{"formula": "OH⁻-induced Si–O bond scission in Si(CH3)(OH)2–OSi(OH)3 (low-k OSG cluster model) in aqueous solution", "case": "3 additional explicit H₂O, etchant at 1 mol L⁻¹, associative reaction path", "xc": "ωB97M-V/C-PCM//B3LYP-D4", "remark": "this method missed its lab check", "ΔG(separated reactants → reactant complex) at 25 °C [kJ/mol]": -25.9, "G_rel of the Si–O bond-forming, H-transfer transition state TS1 (25 °C, zero at separated reactants) [kJ/mol]": 35.5, "ΔG of the adduct intermediate with respect to the separate reactants at 25 °C [kJ/mol]": 13.6, "relative free energy of TS2 at 25 °C (Si-O cleavage, separated reactants taken as zero) [kJ/mol]": 33.5, "ΔGPC relative to isolated reactants (T = 25 °C) [kJ/mol]": -12.0}
{"formula": "NH3-promoted aqueous-phase hydrolysis of the Si-O linkage in the Si(OSiH3)2(OH)-OSiH3 cluster representing SiO2", "case": "3 additional explicit H₂O, etchant at 1 mol L⁻¹, associative reaction path", "xc": "LC-ωPBE-D3(BJ)/SMD//B3LYP-D4", "remark": "this method missed its lab check", "ΔG(separated reactants → reactant complex) at 25 °C [kJ/mol]": 11.9, "G_rel of the Si–O bond-forming, H-transfer transition state TS1 (25 °C, zero at separated reactants) [kJ/mol]": 56.7, "ΔG of the adduct intermediate with respect to the separate reactants at 25 °C [kJ/mol]": 33.1, "relative free energy of TS2 at 25 °C (Si-O cleavage, separated reactants taken as zero) [kJ/mol]": 59.0, "ΔGPC relative to isolated reactants (T = 25 °C) [kJ/mol]": 20.6}
{"formula": "aqueous cleavage of the Hf-O bond of Hf(OH)3-OTi(OH)3 (a cluster model of doped or mixed HfO2) by HF with H3O⁺", "case": "pathway with the new ligand coordinating to the metal first, 3 additional explicit waters, preformed etchant complex at 1 mol/L", "xc": "PBE0-D3(BJ)/SMD//B3LYP-D4", "remark": "this method missed its lab check; includes the metal's uptake of water; the metal may hold too few waters; forms with a further bridge, which can be much lower, were left out", "ΔG(separated reactants → reactant complex) at 25 °C [kJ/mol]": -79.9, "ΔG_TS1 relative to the sum of the isolated reactants (Hf–F bond making, T = 25 °C) [kJ/mol]": -34.7, "G_rel of the 1st intermediate (intact bond, new metal-bound group other than H2O, T = 25 °C, referenced to separated reactants) [kJ/mol]": -110.9, "relative free energy of the bond-intact second intermediate bearing a new non-aqua ligand on the metal (25 °C, sum of isolated reactants set to zero) [kJ/mol]": -65.6, "ΔGPC relative to isolated reactants (T = 25 °C) [kJ/mol]": -74.4}
{"formula": "the aqueous cleavage of the Si-O bond of Si(OSiH3)2F-OSiH3 (a cluster model of SiO2) by HF with H3PO4", "case": "3 further explicit waters, etchant at 1 mol/L, its parts already together, associative path", "xc": "r2SCAN-D4/SMD//B3LYP-D4", "remark": "this method missed its lab check", "ΔG(separated reactants → reactant complex) at 25 °C [kJ/mol]": 29.9, "G_rel of the Si–F bond-forming, H-transfer transition state TS1 (25 °C, zero at separated reactants) [kJ/mol]": 53.7, "G_rel of the 1st intermediate (adduct, T = 25 °C, referenced to separated reactants) [kJ/mol]": 37.7, "ΔG of the second intermediate vs. separated reactants (adduct, 25 °C) [kJ/mol]": 44.8, "Gibbs free energy of TS3 (Si-O bond cleavage) relative to the separated reactants at 25 °C [kJ/mol]": 55.6, "ΔGPC relative to isolated reactants (T = 25 °C) [kJ/mol]": 30.7}
{"formula": "Si–O bond cleavage in Si(OH)2F-OSiH3 (a cluster model of SiO2) by HF in aqueous solution", "case": "no further explicit waters, etchant at 1 mol/L, associative path", "xc": "LC-ωPBE-D3(BJ)/SMD//B3LYP-D4", "remark": "this method missed its lab check", "ΔG(separated reactants → reactant complex) at 25 °C [kJ/mol]": 11.0, "G_rel of the Si–F bond-forming, H-transfer transition state TS1 (25 °C, zero at separated reactants) [kJ/mol]": 92.7, "G_rel of the 1st intermediate (adduct, T = 25 °C, referenced to separated reactants) [kJ/mol]": 6.7, "G(TS2) − G(separated reactants) for H transfer at 25 °C [kJ/mol]": 93.8, "ΔG of the second intermediate vs. separated reactants (adduct, 25 °C) [kJ/mol]": 25.6, "ΔGPC relative to isolated reactants (T = 25 °C) [kJ/mol]": 1.9}
{"formula": "the aqueous oxidation of the Ga-As bond of Ga(OH)2(H2O)-AsH2 (a cluster model of GaAs) by H2O2", "case": "1 further explicit water, etchant at 1 mol/L, multistep oxidation", "xc": "PBE0-D3(BJ)/SMD//B3LYP-D4", "remark": "this method missed its lab check; includes the metal's uptake of water; the metal may hold too few waters", "ΔG(separated reactants → reactant complex) at 25 °C [kJ/mol]": -0.9, "Gibbs energy of the first transition state relative to the separated reactants (As-O forms, O-O breaks and 2 H transfers, 25 °C) [kJ/mol]": 89.5, "Gibbs energy of the intermediate relative to the separated reactants (with the bond whole and no new group other than water on the metal after the oxidant has split, 25 °C) [kJ/mol]": -278.1, "ΔGPC relative to isolated reactants (T = 25 °C) [kJ/mol]": -300.1}
{"formula": "aqueous-phase Si–N bond cleavage by H2O, assisted by H3PO4, at the Si(OH)2-NH linkage of the ring Si(OH)2NH(SiH2NH) (cluster model of silicon nitride)", "case": "3 additional explicit H₂O, etchant at 1 mol L⁻¹, associative reaction path", "xc": "ωB97M-V/SMD//B3LYP-D4", "remark": "this method missed its lab check", "ΔG(separated reactants → reactant complex) at 25 °C [kJ/mol]": 2.1, "ΔG_TS1 relative to the sum of the isolated reactants (Si–O bond making, T = 25 °C) [kJ/mol]": 15.5, "G_rel of the 1st intermediate (adduct, T = 25 °C, referenced to separated reactants) [kJ/mol]": -24.8, "ΔG of the second intermediate vs. separated reactants (adduct, 25 °C) [kJ/mol]": -18.0, "ΔG(separated reactants → TS2) for Si–N bond cleavage with 2 transfers of H at 25 °C [kJ/mol]": -17.2, "ΔGPC relative to isolated reactants (T = 25 °C) [kJ/mol]": -105.0}
{"formula": "Si–Ge hydrolysis (cluster: SiH(GeH3)F-GeH3, model for: SiGe, reagent and solvent: water)", "case": "in neat water with 3 additional explicit waters, associative route", "xc": "ωB97M-V/SMD//B3LYP-D4", "remark": "this method missed its lab check", "ΔG(separated reactants → reactant complex) at 25 °C [kJ/mol]": 20.9, "G_rel of the 1st intermediate (adduct, T = 25 °C, referenced to separated reactants) [kJ/mol]": 69.5, "relative free energy of TS2 at 25 °C (Si-Ge cleavage, separated reactants taken as zero) [kJ/mol]": 72.0, "Gibbs free energy of the second intermediate (bond cleaved, new group on the central atom) relative to the separated reactants at 25 °C [kJ/mol]": 67.4, "ΔGPC relative to isolated reactants (T = 25 °C) [kJ/mol]": -73.0}
{"formula": "rupture of the Y–O linkage of Y(OH)2(H2O)–OSi(OH)3 (a molecular model of yttrium silicate) on reaction with HF in water", "case": "with 3 extra explicit water molecules and 1 M etchant, route where the new group first attaches to the metal", "xc": "ωB97M-V/SMD//B3LYP-D4", "remark": "this method missed its lab check; includes the metal's uptake of water; the metal may hold too few waters; forms with a further bridge, which can be much lower, were left out", "ΔG(separated reactants → reactant complex) at 25 °C [kJ/mol]": -77.8, "ΔG_TS1 relative to the sum of the isolated reactants (Y–F bond making, T = 25 °C) [kJ/mol]": -51.3, "G_rel of the 1st intermediate (intact bond, new metal-bound group other than H2O, T = 25 °C, referenced to separated reactants) [kJ/mol]": -98.3, "ΔG(separated reactants → TS2) at 25 °C with 2 H transfers in TS2 [kJ/mol]": -66.6, "relative free energy of the bond-intact second intermediate bearing a new non-aqua ligand on the metal (25 °C, sum of isolated reactants set to zero) [kJ/mol]": -69.6, "Gibbs free energy of TS3 (Y-O bond cleavage) relative to the separated reactants at 25 °C [kJ/mol]": -52.2}
{"formula": "aqueous-phase reaction of HF plus H3O⁺ with the yttrium silicate model cluster Y(OH)2(H2O)–OSi(OH)3 that breaks the Y–O bond", "case": "pathway with the new ligand coordinating to the metal first, 3 additional explicit waters, preformed etchant complex at 1 mol/L", "xc": "LC-ωPBE-D3(BJ)/SMD//B3LYP-D4", "remark": "this method missed its lab check; includes the metal's uptake of water; the metal may hold too few waters; forms with a further bridge, which can be much lower, were left out", "ΔG(separated reactants → reactant complex) at 25 °C [kJ/mol]": -136.7, "ΔG_TS1 relative to the sum of the isolated reactants (Y–F bond making, T = 25 °C) [kJ/mol]": -123.6, "G_rel of the 1st intermediate (intact bond, new metal-bound group other than H2O, T = 25 °C, referenced to separated reactants) [kJ/mol]": -169.7, "relative free energy of the bond-intact second intermediate bearing a new non-aqua ligand on the metal (25 °C, sum of isolated reactants set to zero) [kJ/mol]": -127.6, "ΔGPC relative to isolated reactants (T = 25 °C) [kJ/mol]": -131.7}
{"formula": "Si(GeH3)2(OH)-SiH3/OH⁻ etch reaction (SiGe cluster model, Si-Si bond breaking, aqueous)", "case": "3 additional explicit H₂O, etchant at 1 mol L⁻¹, associative reaction path", "xc": "LC-ωPBE-D3(BJ)/SMD//B3LYP-D4", "remark": "this method missed its lab check", "ΔG(separated reactants → reactant complex) at 25 °C [kJ/mol]": -10.9, "ΔG_TS1 relative to the sum of the isolated reactants (Si–O bond making, T = 25 °C) [kJ/mol]": 51.4, "G_rel of the 1st intermediate (adduct, T = 25 °C, referenced to separated reactants) [kJ/mol]": 18.4, "free energy of the Si–Si cleavage transition state TS2 at 25 °C relative to the reactants at infinite separation [kJ/mol]": 38.9, "Gibbs free energy of the second intermediate (bond cleaved, new group on the central atom) relative to the separated reactants at 25 °C [kJ/mol]": 25.8, "Gibbs free energy change at 25 °C from the isolated reactants to the third transition state (transfer of hydrogen) [kJ/mol]": 23.7}
{"formula": "the aqueous cleavage of the Sn-O bond of Sn(OH)3-OSn(OH)3 (a cluster model of SnO2) by acid hydrolysis with H3O⁺", "case": "6 further explicit waters, etchant at 1 mol/L, hydrolysis", "xc": "PBE0-D3(BJ)/SMD//B3LYP-D4", "remark": "this method missed its lab check; includes the metal's uptake of water; the metal may hold too few waters; forms with a further bridge, which can be much lower, were left out", "ΔG(separated reactants → reactant complex) at 25 °C [kJ/mol]": -80.7, "Gibbs free energy of activation for Sn–O bond cleavage at 25 °C relative to the separated reactants [kJ/mol]": -42.4, "ΔGPC relative to isolated reactants (T = 25 °C) [kJ/mol]": -44.1}
{"formula": "the aqueous cleavage of the Si-O bond of Si(OH)2-O in the ring Si(OH)2O(SiH2O)2 (a cluster model of strained SiO2) by water (helped by H3PO4)", "case": "3 further explicit waters, etchant at 1 mol/L, associative path", "xc": "ωB97M-V/C-PCM//B3LYP-D4", "remark": "this method missed its lab check", "ΔG(separated reactants → reactant complex) at 25 °C [kJ/mol]": 37.8, "ΔG_TS1 relative to the sum of the isolated reactants (Si–O bond making, T = 25 °C) [kJ/mol]": 70.2, "G_rel of the 1st intermediate (adduct, T = 25 °C, referenced to separated reactants) [kJ/mol]": 68.3, "ΔG of the second intermediate vs. separated reactants (adduct, 25 °C) [kJ/mol]": 73.6, "free energy of the third transition state (Si-O bond breaking with hydrogen transfer) with respect to the isolated reactants at 25 °C [kJ/mol]": 88.5, "ΔGPC relative to isolated reactants (T = 25 °C) [kJ/mol]": 15.9}
{"formula": "hydrolysis of the Si–N bond in the silicon nitride cluster model Si(OH)3-NHSiF3 by water in aqueous solution", "case": "in neat water with 3 additional explicit waters, associative route", "xc": "LC-ωPBE-D3(BJ)/SMD//B3LYP-D4", "remark": "this method missed its lab check", "ΔG(separated reactants → reactant complex) at 25 °C [kJ/mol]": 10.2, "ΔG of the adduct intermediate with respect to the separate reactants at 25 °C [kJ/mol]": 80.9, "ΔG(TS2, Si–N cleavage + H transfer) vs. separated reactants at 25 °C [kJ/mol]": 85.3, "ΔGPC relative to isolated reactants (T = 25 °C) [kJ/mol]": -11.7}
{"formula": "breaking of the Si–H bond in SiH2F-H by aqueous OH⁻", "case": "3 additional explicit H₂O, etchant at 1 mol L⁻¹, associative reaction path", "xc": "LC-ωPBE-D3(BJ)/SMD//B3LYP-D4", "remark": "this method missed its lab check", "ΔG(separated reactants → reactant complex) at 25 °C [kJ/mol]": 35.0, "ΔG of the adduct intermediate with respect to the separate reactants at 25 °C [kJ/mol]": -18.6, "ΔG(separated reactants → TS2) at 25 °C (2 H transfers with Si–H bond breaking) [kJ/mol]": 41.3, "ΔGPC relative to isolated reactants (T = 25 °C) [kJ/mol]": -93.7}
{"formula": "reaction of the F⁻ anion with Ge(OH)2F–SiH3 (model compound for SiGe) that cleaves the Ge–Si linkage in water", "case": "3 additional explicit H₂O, etchant at 1 mol L⁻¹, associative reaction path", "xc": "r2SCAN-D4/SMD//B3LYP-D4", "remark": "this method missed its lab check", "ΔG(separated reactants → reactant complex) at 25 °C [kJ/mol]": 12.6, "G_rel of the 1st intermediate (adduct, T = 25 °C, referenced to separated reactants) [kJ/mol]": -1.4, "relative free energy of TS2 at 25 °C (Ge-Si cleavage, separated reactants taken as zero) [kJ/mol]": 145.2, "Gibbs free energy of the second intermediate (bond cleaved, new group on the central atom) relative to the separated reactants at 25 °C [kJ/mol]": 136.4, "ΔGPC relative to isolated reactants (T = 25 °C) [kJ/mol]": -27.7}